DFT results

Task: estimate the RPBE result for Ti2AlGaO6 (R3) (remark: doubtful: it includes the strain energy of another functional's geometry).
Answer: enthalpy of mixing ΔH_mix from the R3 end members AlGa3O6 and Ti3AlO6 66.48 meV atom⁻¹

Task: estimate the vdW-DF2 result for TiAlGa2O6 (R3) (remark: doubtful: it includes the strain energy of another functional's geometry).
Answer: enthalpy of mixing ΔH_mix from the R3 end members AlGa3O6 and Ti3AlO6 38.07 meV atom⁻¹